Simulation summary

Calculations on the Pt₃S₂Se₂Te₂ (010) surface (Cm) (7.7 Å slab) with LDA yield a density of states within about 0.2 eV of the Fermi level of 0.424 states/eV per atom.
Calculations on Fr₂CdSe₂ (Ibam) with HSE06 yield a calculated widest gap near the Fermi level of 2.425 eV and a calculated gap between filled and empty levels of 2.425 eV.
With HSE12, we obtain for the point defect Zr_{Ta} (6-fold site) in Ta₃ZnC₂ (P6₃/mmc) (1 out of 24) a density of states within about 0.4 eV of the Fermi level of 0.271 states/eV per atom.
With PBEsol, we obtain for Fe2Bi3SbF16 (Cm) a net moment of 0.36 μB per atom.